DFT results

Ni4BGe (space group P4/mmm) was studied in PET-OMat-S (machine-learned potential), where its elastic constant C44 equals 32.90 GPa, its Poisson's ratio (Hill average) equals 0.389, its longitudinal speed of sound in a polycrystal equals 5.573 km/s, its transverse speed of sound in a polycrystal equals 2.378 km/s and its elastic Debye temperature equals 354.8 K.
orthorhombic ZnGeN₂ (+2% uniaxial strain along [001]) was studied in RS-DDH, where its computed smallest direct gap equals 3.103 eV. When ZnGeN2 (Pna21) is measured, the band gap is 3.4 eV (vapor-liquid-solid grown, photoluminescence).
rhombohedral Ti₂GaC (space group R3m, #160) (+2% uniaxial strain along [1-100], other dimensions held) was studied in GAM, where its computed band gap equals 0.0 eV.
HfMo2Si2C5 (space group P3m1) was studied in HSE06 (remark: doubtful: it includes the strain energy of another functional's geometry), where its formation energy equals 0.1 eV/atom.
Within r²SCAN, D1a TiCu₄ (+4.5% biaxial strain in the (001) plane) is found to have a computed band gap of 0.0 eV.
Within r²SCAN, orthorhombic Pd₅Ni₇ (space group Cmmm, #65) is found to have a bulk modulus of 179 GPa.
Within r²SCAN+D3(BJ), trigonal PtTiNb₂S₈ (space group P3m1, #156) (at 1.5 GPa) is found to have a change in volume of -3.371 %.
Nb2Ir3 (space group I4/mmm) was studied in rMS-RPBEl (remark: doubtful: it includes the strain energy of another functional's geometry), where its formation energy equals -0.3 eV/atom.
Within r²SCAN, CdB2O4 (space group I4/m) is found to have a computed band gap of 3.2 eV.
Within PBEsol, GeHf5N8 (space group F-43m) is found to have a mean electron effective mass of 0.59 m_e.
Within PET-OMat-S (machine-learned potential), orthorhombic Cs₂SnBrCl₃I₂ (space group Amm2, #38) is found to have a formation energy of -1.4 eV/atom.
monoclinic Na₈Ba₂Bi₃Sb (space group Pm, #6) was studied in PBEsol, where its mean distance from the Na site to its first shell of neighbours equals 3.467 Å.
Within rVV10, hexagonal Fe₃SnS₂ (space group P6₃/mmc, #194) is found to have a formation energy of 0.0 eV/atom.
H4Pb2CuO4Cl2 (space group P4mm) was studied in PBEsol+U, where its largest spin moment on one atom equals 0.710 μB.
trigonal MoTiSnS₆ (space group P3m1, #156) was studied in HSE06, where its computed band gap equals 0.0 eV.
Within PBEsol, tetragonal Sc₃Mn₂Ag (space group P4/mmm, #123) is found to have a net magnetic moment of 0.5 μB/atom.
monoclinic BiHfZr₂N₄ (space group P2/m, #10) was studied in HSE06, where its lowest optical phonon at the zone centre (negative if imaginary) equals -98.87 cm⁻¹.
tetragonal Fe₆PtPdNi₂ (space group P4mm, #99) (-4.5% biaxial strain in the (001) plane, other dimensions held) was studied in PBEsol, where its net magnetic moment equals 1.3 μB/atom.
trigonal NaLiZrF₆ (space group P312, #149) (on the lattice of NaLiTiF6) was studied in OFR2 (remark: doubtful), where its mean electron effective mass equals 5.35 m_e.
tetragonal La₄Al₂O (space group I4/mmm, #139) was studied in r²SCAN, where its volume equals 29 Å³/atom.
PbCd2ZnSe4 (space group P1) was studied in TM, where its hole mass (harmonic mean over directions) equals 0.746 m_e.
Within B3PW91, triclinic C₁₈H₁₈Cl₂N₂O₂ (space group P1̄, #2) (-1% biaxial strain in the (010) plane) is found to have a computed smallest direct gap of 4.351 eV.
Within PBEsol+DMFT, cubic ordered Zr₀.₇₅Ti₀.₂₅S₂ (space group P4̄3m, #215) is found to have a largest lasting moment of a d shell in the paramagnet of 0.036 μB and a largest instantaneous moment of a d shell of 1.397 μB.
trigonal ordered TiW₀.₅Mo₀.₅Co₄ (space group P3m1, #156) (+5.4% shear strain between [0001] and [1-100]) was studied in PBEsol+DMFT, where its largest lasting moment of a d shell in the paramagnet equals 0.407 μB, its largest instantaneous moment of a d shell equals 1.792 μB and its mass enhancement of the quasiparticles equals 1.511.
Within HSE06, cubic In₂CuSn (space group Fm3̄m, #225) (at 4 GPa) is found to have a volume of 22 Å³/atom.
Within PBEsol, trigonal PbHg₃SSe₃ (space group P3m1, #156) is found to have a hole mass (harmonic mean over directions) of 0.301 m_e.
tetragonal ordered CaZr₀.₅Ti₀.₅N₂ (space group P4mm, #99) was studied in PBEsol, where its volume equals 14 Å³/atom.
InGaNAs (space group Cm) was studied in PET-OMat-S (machine-learned potential), where its shear modulus (Hill average) equals 37.83 GPa, its Young's modulus (Hill average) equals 98.00 GPa, its Poisson's ratio (Hill average) equals 0.295, its Vickers hardness (empirical estimate) equals 5.713 GPa, its longitudinal speed of sound in a polycrystal equals 4.725 km/s and its transverse speed of sound in a polycrystal equals 2.548 km/s.
C8H8N2O2 (space group C2/c) (at 1.5 GPa) was studied in HISS, where its computed band gap equals 3.8 eV.
Within r²SCAN, tetragonal La₂Ir₃NiP₄ (space group P4̄m2, #115) (+1.2% shear strain between [110] and [001]) (remark: doubtful: the cell's symmetry or starting geometry may have kept it from a lower structure) is found to have a mean distance to the nearest neighbour of 2.542 Å, a shortest distance from P to its first shell of neighbours of 2.360 Å and a longest distance from P to its first shell of neighbours of 2.463 Å.
Within LDA, trigonal Mn₂NiO₈ (space group P3̄, #147) (spins 120° spiral) (remark: doubtful: the cell may not be fully relaxed) is found to have a largest spin moment on one atom of 0.963 μB.
Within r²SCAN, AgCu7 (space group Fm-3m) is found to have a volume of 12 Å³/atom.